Computed values

Formula  Case  Functional  Remark  Trap energy ET − EV for the +1/0 transition, with respect to the a-InGaZnO4 valence band [eV]
interstitial H atom in the vicinity of the a-SiO2/a-InGaZnO4 interface  on the a-SiO2 side, 0.3 Å from interface 2, bonds: 1 O at charge +1, 1 In and 1 Zn at charge -1  HISS  one site in one model; one charge is only metastable; the H stays a proton, with its electrons on the stack's own atoms; a charge may be bound only by the small cell; its depth differs with its charge; the same calculation in HSE06 missed its lab check  4.14